The point defect P_{S} in SiS2 (P21/c, monoclinic) (Wyckoff position 4e at (0.25, 0.14, 0.49)) was studied in r2SCAN+rVV10 with HSE06 band edges, where its zero-phonon energy for hole capture at a centre of charge -1 equals 2.24 eV, its E_rel (h⁺ capture at q = -1) equals 0.39 eV, its average phonon energy for hole capture in charge state -1 equals 57 meV, its lower bound on the HR factor for hole capture at charge -1 equals 6.8, its classical activation energy for non-radiative capture of a hole by the defect with charge -1 equals 2.18 eV and its free-to-bound emission peak (radiative hole capture, initial q = -1) equals 1.85 eV.
Ge on Zn's site in kesterite Cu2ZnGeS4 (I-4) was studied in r2SCAN with HSE06 band edges (remark: further charges may be stable), where its free-to-bound emission linewidth at 300 K (electron capture in charge state +1) equals 0.32 eV.
Within r²SCAN, Ag2TeO3 (010) (P21/c, monoclinic) (terminated by O over Ag, from the bulk band edges) is found to have an electron affinity (EA) of 4.4 eV.
Within r²SCAN, YAlO3 (010) (Cmcm, orthorhombic) (terminated by 2 Al over 2 O) is found to have an ESS − EV (filled surface states) of 0.20 eV, an onset of empty surface states below the bulk CB edge of 0.22 eV and an isotropic part of the surface stress tensor (positive for tension) of 2.2 N/m.
Within r²SCAN, the (100) surface of Co3ZnC (Pm-3m) (ending in CoZn over Co2C and, on the other side, ending in Co2C over CoZn) is found to have a surface energy γ̄ (mean of top and bottom surfaces) of 1.88 J/m² and an average isotropic surface stress (positive = tensile) of 2.2 N/m.
Within HSE, Fe on Ga's site next to Zr on Ga's site in beta-Ga2O3 (C2/m) is found to have an association energy (Fe_{Ga}^{×} + Zr_{Ga}^{•} → (Fe_{Ga}-Zr_{Ga})^{•}, energy cost of separating the pair) of 0.05 eV and an association energy (Fe_{Ga}′ + Zr_{Ga}^{•} → (Fe_{Ga}-Zr_{Ga})^{×}, energy cost of separating the pair) of 0.64 eV.
Within r2SCAN with HSE06 band edges, the point defect Eu_{Zn} in ZnGa4As4S (R3m, rhombohedral) (defect formation energy minimized over growth conditions) is found to have a formation energy with the Fermi level at midgap of 1.27 eV.
The (010) surface of La6CrGe2S14 (P1) (ending in S over S and La, from the bulk band edges) was studied in HSE, where its ionization potential (IP) equals 5.4 eV.